Formula  Symmetry  Method  Remark  Result
orthorhombic GaNb  Cmmm, #65  r²SCAN+rVV10  -  ΔEf -0.32 eV per atom
rhombohedral HfMgO6Sc2  R-3, #148  PBEsol  without LO-TO splitting  top zone-centre optical mode 651 cm⁻¹